DFT results

Formula; Symmetry; System; Functional; Remark; ⁹¹Zr isotropic hyperfine coupling constant [MHz]
monoclinic zirconium oxide; -; Ca_Zr–C_O center, charge -1, spin 1/2, on the O site with 3 Zr at a mean 2.09 Å, about C1 symmetry, nucleus: Zr with 7 O at 2.05 to 2.27 Å, 3.13 Å from the atom with the most spin; DD-PBE0 on HSE06 geometries; "the isotropic part is numerically unsure by about 3 MHz; the isotropic part lacks core polarization"; -16.2
ordered Hf0.5Zr0.5O2; Pc, no. 7; Sc_Hf–N_O center, polar orthorhombic phase, Hf and Zr in alternate (001) planes, charge +1, spin 1/2, on the O site with 2 Hf and 1 Zr at a mean 2.11 Å, about C1 symmetry, nucleus: Zr with 6 O at 2.04 to 2.24 Å and 1 N at 2.21 Å, 2.21 Å from the atom with the most spin; DD-PBE0 on HSE06 geometries; "the isotropic part is numerically unsure by about 3 MHz; the isotropic part lacks core polarization"; 7.58